- Ni1 Pd2(001) (Immm, #71), 12.2 Å thick layer: HSE06 (remark: doubtful: the cells may be in different spin or electronic states, so their differences needn't come from the stated change) magnetic moment 0.61 μB per atom
- Al1 Cu1 Pd1 Zn1(110) (P4mm, #99), 8.6 Å thick layer: HISS work function 4.83 eV